Computed values

Al₉Mn₃Si in P6₃/mmc, neutral Mn vacancy, Mn-rich growth conditions by r2SCAN -> formation energy 1.50 eV
Mo2C in Pbcn, neutral C vacancy, C-rich by r2SCAN -> formation energy 0.96 eV
Mn₂Sb₂Sr in P3̄m1, neutral Mn vacancy, Mn-rich growth conditions by r²SCAN+rVV10 -> formation energy 1.32 eV
P₂Sc₃ in Pnma, neutral Sc vacancy, Sc-rich chemical potential, lattice site 4c, frac. coords. [0.36, 0.25, 0.93] by r2SCAN -> formation energy 2.09 eV
ordered Sc₀.₂₅Al₀.₇₅N in Cm, neutral N vacancy, lattice site 2a (0.56 0 0.25), μ_N at the N-rich limit by r2SCAN -> formation energy 4.50 eV
ordered SrHf₀.₇₅Zr₀.₂₅O₃ in P1̄, neutral Sr vacancy, 2i, frac. coords. 0.49 0.97 0.25, μ_Sr at the Sr-rich limit by r2SCAN -> formation energy 9.81 eV
orthorhombic CuNb₂O₆, neutral Nb vacancy, Nb-rich growth conditions by r2SCAN -> formation energy 13.19 eV
BaO₇P₂Zn in P1̄, neutral Zn vacancy, Zn-rich growth conditions by r2SCAN -> formation energy 7.13 eV